{"compound": "interstitial C near the interface of SiO2 with the ±c faces of 4H-SiC", "system": "2.4 Å into the 4H-SiC from interface 2, the C face, (000-1), of 4H-SiC against SiO2, bonded to 2 C at charge +2, bonded to 2 C + 2 Si at charge -2", "method": "HSE06", "remark": "one site in one model; one charge is only metastable; this method missed its lab check", "vertical transition level for charge -1 to -2 above the VBM of 4H-SiC [eV]": 3.92, "reorganization energy in the final charge state, q = -1 → -2 [eV]": 0.65, "vertical transition level for charge -2 to -1 above the VBM of 4H-SiC [eV]": 2.63, "reorganization energy in the final charge state, q = -2 → -1 [eV]": 0.64, "ΔQ between the relaxed geometries of charge states -1 and -2 [amu^½ Å]": 1.3}